Compound  Symmetry  Case  Functional  Remark  Shortest K–O bond length, q = +1 [Å]  off-center distance of the K dopant, charge state +1 [Å]  Shortest K–O bond length, q = -1 [Å]  off-center distance of the K dopant, charge state -1 [Å]  Shortest K–O bond length, q = -3 [Å]  off-center distance of the K dopant, charge state -3 [Å]
rhombohedral barium titanate  R3m  K substituting for Ti  DD-RSH-CAM  this charge state isn't settled  2.36  0.48  2.36  0.40  2.33  0.14